## a-InGaZnO4 (low density, 4.75 g/cc), O atom (bonded to 2 In and 1 Zn at 1.84 to 2.05 Å), no defects, quench #1
HSE06 on r2SCAN geometries results
remark: such values missed their lab check; a learned potential made the glass
¹⁷O quadrupole coupling constant (C_Q): 4.26 MHz